VMoRuGa in F-43m | DFT-PBEsol | formation energy from the elements: -0.16 eV/atom
ZrRuSi in P-62m | r2SCAN+rVV10 | formation energy from the elements: -1.00 eV/atom
CaInSbTe in P3m1 | r2SCAN+rVV10 | formation energy from the elements: -0.88 eV/atom
RbClF$_4$ in I4/mcm | r2SCAN+rVV10 | formation energy from the elements: -1.59 eV/atom